CoNiAg4 [P4/mmm] was studied in PBEsol, where its aggregate shear-wave velocity V_S equals 2.119 km/s and its Debye characteristic temperature from elastic data equals 290.4 K.
Within PBEsol, Tl2SBr2Cl4 [No. 139] is found to have an aggregate shear-wave velocity V_S of 1.370 km/s and a Debye characteristic temperature from elastic data of 153.6 K.